Computed values

methyl-terminated OSG (SiCOH) with Me/Si ≈ 0.33 (Si30C10O55H30 cell), reaction Si-CH3 + HCl → Si-Cl + CH4 of one molecule with one Si-CH3 bond, at one 1.84 Å bond picked for a low product, with the attacked Si bonded to 3 O and 1 C, and the leaving C to 3 H and 1 Si at angles of 111°, 111° and 111° to the bond, at the transition state by r2SCAN+rVV10 (remark: the glass is a bond-switching model) -> Bader charge of the attacked Si 3.16 e, Bader charge of the leaving C -0.50 e, Bader charge of the molecule's Cl -0.69 e, Bader charge of the transferred H 0.13 e
hydroxylated (-111)-oriented monoclinic HfO2 surface with 2.3 × 10¹⁴ terminal and 2.3 × 10¹⁴ bridging OH per cm², band of the O-H stretch of hydrogen-bonded OH bonded to two Hf (3 modes per cell), lateral cell size 1.3 nm² by GGA-PBEsol -> mean length of the stretching bonds 1.030 Å